Calculations on interstitial vanadium (V, which isn't a vacancy) in diamond-cubic Ge [Fd-3m] (at the measured lattice, charge +2, spin 3/2, about Td symmetry, nucleus: Ge with 4 Ge at 2.44 to 2.52 Å and 1 V at 2.58 Å, 2.58 Å from the atom with the most spin, mean of 4 alike) with PBEsol on HSE06 geometries (remark: the isotropic part lacks core polarization) yield a ⁷³Ge isotropic HF parameter a of 3.32 MHz and a uniaxial part (A∥ − A_iso)/2 of the Ge-73 hyperfine tensor of 0.14 MHz.
With PBEsol on HSE06 geometries, we obtain for gallium replacing germanium adjacent to silicon replacing germanium in rutile germanium dioxide (charge +1, spin 1, about Cs symmetry, nucleus: Ge with 6 O at 1.82 to 1.98 Å, 1.98 Å from the atom with the most spin) (remark: not a gapped ground state in this method; the isotropic part lacks core polarization) a ⁷³Ge isotropic HF parameter a of 3.95 MHz and a uniaxial part (A∥ − A_iso)/2 of the Ge-73 hyperfine tensor of 0.08 MHz.